First-principles data

MgCd2Te3 [Imm2] was studied in HSE06, where its calculated bandgap energy equals 2.07 eV.

Within HSE06, bismuth indate (BiInO3) [R-3] is found to have a calculated bandgap energy of 3.38 eV.

Within HSE06, tungstic oxide (WO3) [R3] is found to have a calculated bandgap energy of 4.43 eV. As measured, WO3 (P21/c) has a band gap of 2.7 eV (n-type).

BaTaSbO6 [P312] was studied in HSE06, where its calculated bandgap energy equals 4.51 eV.

Within G0W0 with spin-orbit coupling, zinc metagermanate (ZnGeO3) [P3_112] is found to have a calculated bandgap energy of 4.69 eV.

Y4N2Po3 [C2/m] was studied in HSE06, where its calculated bandgap energy equals 0.70 eV.

Within r2SCAN, CeThTi6O16 [Cm] is found to have a calculated bandgap energy of 1.71 eV.

Within HSE06, lithium tetraselenophosphate (Li3PSe4) [Pmn2_1] is found to have a calculated bandgap energy of 2.89 eV.